| formula | space group | method | net spin moment [μB per atom] |
|---|---|---|---|
| PtSbAs | P2$_{1}$3, No. 198 | r²SCAN+rVV10 | 0.00 |
| W4N8H7 | R3m | rev-vdW-DF2 | 0.00 |
| Gd2Y2O4TeF2 | I4/mmm | r2SCAN meta-GGA | 0.00 |
| Pd2Bi | P63/mmc | r²SCAN+rVV10 | 0.00 |
| HfVB$_{4}$ | Pbam, No. 55 | HSE06 hybrid DFT | 0.12 |
| chalcopyrite lithium indium ditelluride | - | r2SCAN meta-GGA | 0.00 |
| In3Sn | Pm-3m | r2SCAN meta-GGA | 0.00 |
| Ti$_{2}$TaRe$_{3}$ | P-3m1, No. 164 | r2SCAN meta-GGA | 0.00 |